r2SCAN+rVV10 gives lanthanum- and scandium-doped Pca2_1 HfO₂ with the two dopants on 3.12% and 3.12% of the cation sites respectively and 1.56% of the O sites vacant for charge compensation (σ = 0, single SQS configuration, Hf₃₀LaScO₆₃) a direction-averaged clamped-strain static permittivity of 21.4, a clamped static relative permittivity along a (long axis) of 19.4, a clamped static relative permittivity along b of 22.4 and a static dielectric constant parallel to the polarization axis c at constant strain of 22.5. RPBE + harmonic transition-state theory on rescaled r2SCAN geometries and vibrations predicts that Nᵢ migration in NiSi [Pnma] (along the [100] axis of most rapid transport, exposed to NH₃ and H₂ at 1 bar each, treated as a dilute solid solution with no compound precipitation) (remark: not checked against measurements; one hop wasn't confirmed by a DFT saddle, so a barrier may be higher; reaching this path from the most stable site may cost more) has a base-10 logarithm of the permeability in atoms per meter per second at 100 °C of -23.7, a base-10 logarithm of the permeability in atoms per meter per second at 400 °C of -2.9 and a base-10 logarithm of the permeability in atoms per meter per second at 800 °C of 6.9. rev-vdW-DF2 predicts that the dissociation of adsorbed CH₂CHCO into adsorbed CHCHCO and H on Ru(0001) (remark: this method missed its lab check) has a reaction barrier measured from the adsorbed reactant of 0.21 eV. r2SCAN+rVV10//rev-vdW-DF2 gives HCHO_ads → CH₂_ads + O_ads on aluminum-terminated RuAl(100) (remark: the same calculation in rev-vdW-DF2 missed its lab check) a reaction barrier measured from the adsorbed reactant of 0.93 eV and an E_TS − E(gas-phase reactant) of -0.91 eV. DFT (PBEsol) predicts that Cl on the Sc sublattice at the Σ5 (310)[001] symmetric tilt GB of Cu3Au-type Al₃Sc (solute coverage of one atom per 1.06 nm²) (remark: not checked against measurements) has a Rice-Wang change in work of separation per solute atom, solute at its most stable site on either fracture surface (negative if embrittling) of -2.77 eV. r2SCAN+rVV10 predicts that one triplet O2 molecule in densified glassy SiO₂ (at the limiting constriction of one model cell, a ring with 9 Si and 9 O, centered 2.08 Å from the closest atom of the gas-free glass, tightest contact O–O at 2.34 Å) (remark: the glass is a bond-switching model; the search can miss sites where the gas takes an electron or reacts; a lower path may be missing) has a jump length across the barrier of 8.1 Å, a max net atomic shift over the hop (glass atoms only) of 0.6 Å, a hopping barrier for that one jump from its shallower minimum, using coarser settings of 0.69 eV and an activation energy for that single hop out of the deeper well (coarser computational settings) of 1.57 eV. RPBE predicts that diffusion of the Al self-interstitial along the metastable form of the coincidence interface of NiAl(110) with N-terminated wurtzite AlN(000-1) (lattices matched 8:11 by surface cells, in-plane rotation 12.4°, AlN lattice strained to fit by 3.7% and -2.7%) (remark: the same calculation in r2SCAN missed its lab check; an idealized interface; the defect's lowest form includes an antisite, and might come apart; the clean interface may be only metastable) has a segregation energy of the defect from the NiAl lattice interior (negative = trapped at the boundary) of -5.08 eV. a collision-limit estimate on ωB97M-V//PBE0-D3(BJ) gives the gas-phase reaction Si(NMe2)3(dmae) → Si(NMe2)3 + dmae (dmae: 2-dimethylaminoethoxo) (remark: not checked against measurements) a log10 of the upper-bound first-order rate constant (s⁻¹) in the high-pressure limit at 200 °C of -34.6, a log10 of the upper-bound first-order rate constant (s⁻¹) in the high-pressure limit at 300 °C of -24.7 and a log10 of the upper-bound first-order rate constant (s⁻¹) in the high-pressure limit at 400 °C of -17.8. harmonic transition-state theory on r2SCAN+rVV10//rev-vdW-DF2 gives the reaction Ru(acac)3* → Ru(acac)2* + acac* on Ru/Si-terminated CsCl-type RuSi(110) (acac: acetylacetonate) (remark: the same calculation in rev-vdW-DF2 missed its lab check on barriers; DFT didn't follow the whole path) a log10 k_fwd (s⁻¹) at 200 °C of 9.8, a log10 k_fwd (s⁻¹) at 300 °C of 10.5, a log10 k_fwd (s⁻¹) at 400 °C of 11.0, a log10 of the site-normalized backward rate constant in s⁻¹ at unit coverages, 300 °C of -4.1 and a log₁₀ of the surface reaction probability per collision from the gas phase at 300 °C of -0.6. ωB97X-D3(BJ) gives gaseous TiF(NH3) (name: amminefluorotitanium) (remark: a ground state's spin is unsure) an E_ZPE of 1.055 eV, an ω_min (harmonic) of 75 cm⁻¹ and a highest harmonic frequency of 3574 cm⁻¹. r2SCAN meta-GGA gives SiGe:B (F-43m, [B] = 1.5×10²¹ cm⁻³, 6.25% of the Ge sublattice) (ordered alloy, periodically repeated neutral dopants, lattice constants fixed at the undoped r2SCAN values, no SOC) (remark: not checked against measurements) a number of delocalised holes introduced per dopant of 1. DFT (PBEsol) gives Cl substituting for Ru at the coincidence interface of RuAl(110) with N-terminated TiN(111) (one solute atom per 1.64 nm², matched at 13:21 surface cells, rotated by 11.3°, TiN strained by 1.7% and -1.2%) (remark: the same calculation in r2SCAN missed its lab check; an idealized interface, with no sites tried inside the TiN) a free-surface minus interface segregation energy per solute atom (Rice-Wang, negative = embrittling), with the solute on the TiN fracture surface of -1.30 eV. r2SCAN-D4//ωB97X-D3(BJ) predicts that the electron-induced dipolar dissociation of gaseous B(NH₂)₂ into B(NH₂)⁺ and NH₂⁻ (remark: not checked against measurements) has a 0 K thermochemical limit for the reaction of 12.26 eV. r2SCAN meta-GGA predicts that one Cu atom inserted into an a-C:H network containing 36% hydrogen (charge state -1, averaged over the lowest-energy site in each cell) (remark: the glass is a bond-switching model) has a Bader charge of Cu of 0.41 e and a total spin moment of the cell of 0 Bohr magnetons. ωB97M-V/SMD//B3LYP-D4 predicts that the aqueous cleavage of the Si-O bond of Si(OH)3-OSi(OSiH3)3 (a cluster model of SiO2) by HF (3 further explicit waters, etchant at 1 mol/L, associative path) (remark: this method missed its lab check; in ωB97M-V/SMD it lies below a neighboring minimum, so is no barrier from that side) has a G(TS2) − G(separated reactants) for H transfer at 25 °C of 23.0 kJ mol⁻¹. r2SCAN+rVV10 predicts that the etch step (*N)2(*NH)SiF + HF(g) + H2O(g) → (*N)(*NH)SiF2 + *NH + H2O(g) (HF breaking the Si-N back bond (to *N), with H2O as the proton's relay) on β-Si3N4(0001) with 6.0 OH and 6.0 NH per nm² (1.50 nm² cell) (remark: this method missed its lab check on barriers; the surface is metastable, as it has a lower form) has an intrinsic activation energy (relative to the adsorbed reactant) of 1.20 eV, a TS energy relative to separated reactants of 0.01 eV and an E_a,rev (from the adsorbed products) of 0.69 eV. r2SCAN ΔSCF on r2SCAN+rVV10 geometries gives a C atom (in C5H7O2; bonded to H and 2 C) of reacted acetylacetone (enol) (split into C5H7O2 (on Hf) and H (on O)) on hydroxyl-covered monoclinic HfO₂(1̄11) with OH densities of 2.3 nm⁻² (terminal) and 2.3 nm⁻² (bridging) (coverage = 0.76/nm2) (remark: not checked against measurements; other products may be lower) a C 1s XPS chemical shift vs. C bonded to H and 2 C in the free acetylacetone (Hacac) molecule of -0.62 eV, an initial-state part of the C 1s shift (relative to C bonded to H and 2 C in gaseous Hacac) of 0.62 eV and a final-state (screening) part of the C 1s shift (relative to C bonded to H and 2 C in gaseous Hacac) of -1.24 eV. r2SCAN+rVV10 gives the reaction O-H* + O-GaMe2* → (O)2GaMe* + CH4 (later ligand exchange; following O-H* + GaMe3 → O-GaMe2* + CH4; the grafted Ga is bonded to one O and one OH of the surface) on hydroxylated (0001) surface of α-Al₂O₃ with a bridging OH density of 15.3 nm⁻² (1.37 nm² surface cell) a zero-point energy correction to the activation energy of -0.14 eV and a ZPE(separated products) − ZPE(initial state) of -0.08 eV. optB88-vdW//rev-vdW-DF2 predicts that the reaction CH3OH* → CH2OH* + H* on Mo(110) precovered with 2.3 (Cp) per nm² (1.75 nm² cell) (remark: not checked against measurements) has a reaction energy relative to isolated adsorbed species, without coadsorbate interactions of -0.41 eV. scalar-relativistic MP2 gives an isolated pair of neutral Cl and W atoms (lowest electronic state found, head-on collision, by centre-of-mass energy) (remark: not checked against measurements; lacks spin-orbit coupling, which matters here) a closest-approach distance at 1 eV of 1.719 Å, a closest-approach distance at 3 eV of 1.653 Å, a closest-approach distance at 10 eV of 1.512 Å, a closest-approach distance at 30 eV of 1.314 Å and a closest-approach distance at 100 eV of 1.057 Å. r2SCAN meta-GGA gives the (B_{C}–P_{Si}) defect complex in 4H-SiC [P6₃mc] (charge-state-specific ground-state geometry) (remark: not checked against measurements) a lowest principal value of the elastic dipole tensor for q = +1, E_F = E_VBM (positive = expansive) of -1.2 eV, a second-largest principal value of the elastic dipole tensor P_ij at q = +1 with the Fermi level at the valence band edge (positive sign for expansion) of 3.9 eV and a highest elastic dipole principal value for the defect with charge +1, Fermi level at the top of the valence band (expansion positive) of 7.5 eV. transition-state theory on HSE06-D3(BJ)//r2SCAN+rVV10 gives the etch step (*Si)SiCl3 → *SiCl + SiCl2(g) (SiCl2 leaving; once the site has reacted with 2 Cl2) on mono-Cl-terminated Si(100)-(2×1) (one Cl bonded to each dimer atom) (1.18 nm² surface cell) (remark: r2SCAN+rVV10 missed its lab check on barriers; includes the strain of a crowded layer) a log10 of the rate coefficient for barrier crossing in s⁻¹ at 25 °C of -2.1, a log10 of the rate coefficient for barrier crossing in s⁻¹ at 250 °C of 4.4 and a log10 of the rate coefficient for barrier crossing in s⁻¹ at 600 °C of 7.8. r2SCAN meta-GGA gives TiN [Fm3̄m] (under [100] uniaxial compressive stress) (remark: past the first instability in r2SCAN) a lateral strain ε_lat normal to the plane containing the load axis and [010] at 26% longitudinal compressive strain of 9.1 %, a lateral strain ε_lat normal to the plane containing the load axis and [010] at 28% longitudinal compressive strain of 11.2 % and a lateral strain ε_lat normal to the plane containing the load axis and [010] at 30% longitudinal compressive strain of 14.5 %. harmonic transition-state theory on rev-vdW-DF2 gives the elementary step *IrF₆ + *SiI₃ → *IrF₅ + *SiFI₃ on the Si-terminated (011) surface of IrSi (b < a < c setting) (remark: this method missed its lab check on barriers; only an estimate, as no saddle converged) a common logarithm of the rate constant of the forward reaction in s⁻¹ per site, at 200 °C and unit coverages of -23.3, a common logarithm of the rate constant of the forward reaction in s⁻¹ per site, at 300 °C and unit coverages of -16.9, a common logarithm of the rate constant of the forward reaction in s⁻¹ per site, at 400 °C and unit coverages of -12.3 and a log10 of the site-normalized backward rate constant in s⁻¹ at unit coverages, 300 °C of -24.6. rev-vdW-DF2 on r2SCAN+rVV10 geometries gives one Ne atom in Si₄₆N₃₂C₂₆H₂₈ model of a-SiCN:H at 21 at% H (at the bottleneck of one simulation cell, in a ring of 11 Si, 5 C and 6 N atoms, centered 1.83 Å from the nearest atom of the unperturbed glass, shortest contact Ne–H 1.97 Å) (remark: not checked against measurements; the glass is a bond-switching model) a permeation activation energy E_P (maximum along the most favorable pathway through the glass, measured from the free gas) of 0.35 eV and a percolation barrier for diffusion through the glass, measured from the deepest site of 0.45 eV. r2SCAN-D4/SMD//B3LYP-D4 with no outer waters gives the aqueous conversion of [Mn(OH)(H2O)5]⁺ (octahedral, sextet) to [Mn(OH)(H2O)3]⁺ (tetrahedral, sextet) (balanced with H2O(l)) (remark: not checked against measurements) a standard Gibbs free energy change at 25 °C of 22.7 kJ mol⁻¹. PBEsol + transition-state theory with r2SCAN vibrations predicts that YSi [Cmcm] (exactly stoichiometric) (remark: the same calculation in r2SCAN missed its lab check on diffusion in compounds; a lower path may exist) has an E_a of Y net-transport diffusivity (not tracer) at 300 °C, ∥ c of 4.42 eV, a base-10 logarithm of the net-transport diffusion coefficient of yttrium along [001], as distinct from its tracer value, in cm²/s at 100 °C of -60.4, a base-10 logarithm of the net-transport diffusion coefficient of yttrium along [001], as distinct from its tracer value, in cm²/s at 300 °C of -39.6 and a base-10 logarithm of the net-transport diffusion coefficient of yttrium along [001], as distinct from its tracer value, in cm²/s at 400 °C of -33.8. r2SCAN+rVV10 predicts that a 6-atom Ta cluster on bare distorted cubic TaN(100) (lowest-energy structure found, unreacted with the surface) (remark: this method missed its lab check; rests on an intact structure that is metastable against reacting with the surface; the slab's magnetism may be an artefact; a soft, vacancy-free slab, unlike the real crystal) has an island binding energy per atom with respect to well-separated adatoms (> 0 if bound) of 1.91 eV, a reaction energy for cluster(N) → cluster(N−1) + isolated adatom, all adsorbed of 2.95 eV, an excess energy per atom relative to the bulk metal of 1.30 eV, a mean adsorption energy per atom relative to free atoms (positive = exothermic) of 7.01 eV, a reaction energy for dissociation into adsorbed fragments of 4 and 2 atoms of 2.86 eV and a reaction energy for dissociation into adsorbed fragments of 3 and 3 atoms of 4.06 eV. PBE0-D3(BJ) predicts that the gas-phase reaction [AlCl2(NEtMe)]2 → 2 AlCl2(NEtMe) (remark: not checked against measurements) has a dissociation enthalpy at 298 K of 281.2 kJ mol⁻¹ and an entropy of reaction, ΔS_rxn (T = 298 K, P = 1 bar) of 240 J/(mol K). r2SCAN meta-GGA predicts that the 12 O atoms (those within 4 Å of the defect) at an O vacancy holding one H (charge +1; as H on metal; the missing O was bonded to 1 In, 1 Ga and 2 Zn; nearest metals Zn at 2.0 Å, Zn at 2.0 Å, In at 2.2 Å, Ga at 2.5 Å and Zn at 3.4 Å) in amorphous In-Ga-Zn-O (In:Ga:Zn = 1:1:2) (remark: not checked against measurements; a learned potential made the glass; without the cell's charged background, about 0.2 eV higher per unit of positive charge) has an average initial-state O 1s core-level binding energy shift relative to the same atoms in the defect-free structure of 0.20 eV. PBE0-D3(BJ)//ωB97X-D3(BJ) gives the gas-phase ion-pair formation e⁻ + Ti(NMe2)(OH)3 → Ti(NMe2)(OH)2⁺ + OH⁻ + e⁻ (remark: not checked against measurements) a 0 K thermochemical limit for the reaction of 9.40 eV. DFT (PBEsol) gives silicon-doped tetragonal-phase Hf₀.₅Zr₀.₅O₂ (P42/nmc), doping level 6.25% of cation sites (on a (001) polar-phase template at -1% epitaxial strain, in its own energetically favored orientation, one Hf₁₅Zr₁₅Si₂O₆₄ quasirandom configuration) (remark: not checked against measurements; the tetragonal cell is distorted, and is tetragonal only on average) a shortest lattice parameter of the pseudocubic cell of 4.968 Å, an intermediate axis length of the pseudocubic unit cell of 5.068 Å and a longest edge of the pseudocubic cell of 5.230 Å.